Calculated properties

Crystal & Space group & System & Method & Remark & Result \\
\hline
cubic YHfCo$_4$ & F$\bar{4}$3m, no. 216 & $\mathrm{Ca_{Y}}$, site fraction 1/4 & r²SCAN & - & density of states within about 0.4 eV of the Fermi level 0.802 states/eV per atom; spin polarisation near the Fermi level -39.84 %; largest spin moment on one atom 1.326 μB \\
monoclinic Hf$_2$SSe$_3$ & P2$_1$/m, no. 11 & - & OFR2 & doubtful & mean electron mass 0.53 electron masses \\